Calculated properties

3C-SiC (space group F-43m), C on Si's site next to interstitial H, 3C polytype, charge +1, C3v symmetry
functional: DFT-r2SCAN
shortest H–C bond length at the defect (90-site supercell, single k-point): 1.089 Å
average distance between the defect C atom and 3 neighboring C atoms (90-site supercell, single k-point): 1.540 Å
total spin moment m_spin: 0 Bohr magnetons